OFR2 gives intermetallic RuCu₈ [I4/mmm] a density of states within about 0.2 eV of the Fermi energy of 0.688 states/eV per atom. EAM (force field) gives intermetallic Au₃Cu [Pmmn] (-0.8% (001) biaxial strain) an energy relative to the unstrained structure of 0.808 meV/atom and a mean biaxial stress (tension positive) of -1.048 GPa.